formula	symmetry	system	theory	remark	result
AlZn2AgTe4	I-42m	N incorporated on the Te sublattice, growth conditions giving the lowest defect formation energy	r²SCAN+rVV10 with HSE06 band edges	-	E_form (E_F at midgap) 3.10 eV
Mn2Sr2O5(1 0 0) surface	Pbam	terminated by half a layer of O over O and SrO, from the bulk band edges	HSE06	-	ionisation energy 6.33 eV
Mg2BO3F	Pnma	antisite O on the F sublattice, growth conditions giving the lowest defect formation energy	r²SCAN with HSE06 band edges	further charges may be stable	formation energy in the 0 charge state with the Fermi level at the valence band maximum 0.90 eV; formation energy in the -1 charge state with the Fermi level at the valence band maximum 3.06 eV
AlSiP	P3m1	S incorporated on the P sublattice, 1b position, (x, y, z) = (1/3, 2/3, 0.09), growth chemical potentials giving the defect its lowest E_form	r²SCAN with HSE06 band edges	-	E_form (E_F at midgap) 0.10 eV
Hf4BN3(1 0 0) surface	Pm-3m	terminated by Hf2N2 over Hf2BN and, on the other side, terminated by Hf2BN over Hf2N2	r2SCAN	-	averaged surface energy E_surf 1.68 J/m2; average tensile surface stress (τ_11 + τ_22)/2 3.6 N/m
zircon scandium vanadate	-	antisite Sc on the vanadium sublattice	HSE06	-	(+4/+3) transition level above the valence band 0.22 eV; (+4/+3) transition level below the conduction band 4.02 eV
YCrSeO6	P-31c	(0001) surface, ending in half a plane of CrSe over 3 O	r²SCAN+U	-	on-site magnetic moment μ of the outermost Cr atoms 0.72 μ_B
MgZn4S5	P3m1	interstitial Zn	HSE06	further charges may be stable	(+2/+1) double donor level above the valence band 2.08 eV; (+2/+1) double donor level below the conduction band 1.37 eV; (+1/0) donor level above the valence band 2.14 eV; (+1/0) donor level below the conduction band 1.31 eV
MnCo2Al4	R-3m	(10-11) surface, ending in Al over Co, Al and Mn	r2SCAN	-	work function φ 4.15 eV
diamond (carbon)	-	Al substitutional adjacent to a Ge substitutional	r2SCAN	-	ΔE relative to the closest pair (lowest found, q = -1, d = 2.52 Å) -3.24 eV; ΔE relative to the closest pair (lowest found, q = -1, d = 2.95 Å) -3.35 eV; ΔE relative to the closest pair (lowest found, q = -1, d = 3.56 Å) -3.06 eV
Mg2Y4C(1 1 0) surface	Cmmm	terminated by half a layer of Y over Mg	r2SCAN	-	work function φ 3.15 eV
AuCuCaSi2(1 0 1) surface	I-4m2	terminated by half a layer of Ca over Au	r2SCAN	-	work function φ 2.84 eV
gallium arsenide (GaAs)	-	diffusion of the Te_As-V_As complex, charge state -2	HSE06	this method missed its lab check	migration energy E_m for 3D transport 3.15 eV
Mn5Si3-type Zr5Si3(10-11) surface	P63/mcm	terminated by half a layer of Zr over Si	r2SCAN	-	isotropic surface stress f (tensile positive) 2.2 N/m
SrSc2Se4O12	P-1	antisite Sr on the Sc sublattice, Wyckoff site 1e at 0.5, 0.5, 0, growth conditions giving the lowest defect formation energy	r²SCAN with HSE06 band edges	further charges may be stable	formation energy in the +1 charge state with the Fermi level at the valence band maximum 2.26 eV; formation energy in the 0 charge state with the Fermi level at the valence band maximum 2.20 eV; formation energy in the -1 charge state with the Fermi level at the valence band maximum 3.51 eV
zinc oxide (ZnO)	-	O vacancy migration, charge state +2	RPA+ on HSE06's orbitals	not checked against measurements	2NN hop barrier (d = 3.24 Å) 1.33 eV
Cu2CdSiSe2S2	C2	(101) surface, ending in Cu2CdSiSe2S2 over Cu2CdSiSe2S2, from the bulk band edges	r2SCAN	-	ionisation energy 5.38 eV
2H-molybdenum sulfide selenide	-	Se monovacancy	HSE06	-	(0/-1) acceptor level above the valence band 0.83 eV; (0/-1) acceptor level below the conduction band 0.53 eV
In2Se5(1 1 -2) surface	C2/m	terminated by Se over In	r²SCAN+rVV10	-	isotropic surface stress f (tensile positive) -0.1 N/m
AgCaSb(1 0 1) surface	Pnma	terminated by Sb over Ca	r2SCAN	-	work function φ 2.87 eV
RhTeI	C2/m	-	r²SCAN+rVV10	-	E_vac − E_CBM (monolayer) 4.16 eV; layer thickness between outermost atomic planes 3.15 Å; interlayer spacing in the crystal 6.22 Å; closest interlayer contact distance 3.92 Å
NbO2	I41/amd	(001) surface, ending in NbO2 over NbO2	r2SCAN	-	surface energy 0.93 J/m2
double perovskite ScSr2SbO6	P21/c	Si incorporated on the Sb sublattice	r²SCAN with HSE06 band edges	further charges may be stable	(0/-1) acceptor level above the valence band 1.42 eV; (0/-1) acceptor level below the conduction band 4.29 eV
gallium phosphide (GaP)	-	Zn incorporated on the Ga sublattice	HSE06	shallow levels aren't counted	sole stable charge state q -1 e
rutile GeO2	P42/mnm	As on Ge's site next to a vacancy of Ge	r2SCAN	the host may rearrange around As_Ge–v_Ge(0); As_Ge–v_Ge can rearrange into a lower defect	(0/-2) transition level above the valence band 0.46 eV
In4CuAg3Te8(0 0 1) surface	P-4	terminated by half a layer of Te over AgIn, 2 Te and CuIn, from the bulk band edges	HSE06	-	electron affinity χ 3.84 eV
AgRb2Cl3(1 0 0) surface	Pnma	terminated by Rb over Cl (out of AgCl), Rb, Cl, Ag (out of AgCl) and Cl, from the bulk band edges	HSE06	-	electron affinity χ 0.58 eV
ordered Mg0.5Cd0.5Se(1 1 2) surface	P-4m2	terminated by MgCdSe2 over MgCdSe2	r²SCAN+rVV10	-	Se surface-atom displacement along the outward normal, referenced to the slab center 0.18 Å; Cd surface-atom displacement along the outward normal, referenced to the slab center -0.48 Å; Mg surface-atom displacement along the outward normal, referenced to the slab center -0.44 Å
Cd0.371Zn0.629Te	F-43m	disordered solid solution	r²SCAN+rVV10	-	heat of formation -0.52 eV per atom
NaCl-type dysprosium phosphide(1 0 0) surface	-	terminated by DyP over DyP	r2SCAN	-	work function φ 4.11 eV
AlBa2SbSe5	Cmc21	Se monovacancy, on the 4a site, fractional coordinates 0, 0.29, 0.01	r²SCAN+rVV10 with HSE06 band edges	further charges may be stable	full width at half maximum of the emission band at room temperature for electron capture at charge +1 0.41 eV
Sn2Co3Zr2(10-11) surface	R3m	terminated by half a layer of Sn over Zr and, on the other side, terminated by half a layer of Sn over Co, Zr, Co, Sn and Co	r2SCAN	-	averaged surface energy E_surf 1.89 J/m2; average tensile surface stress (τ_11 + τ_22)/2 1.7 N/m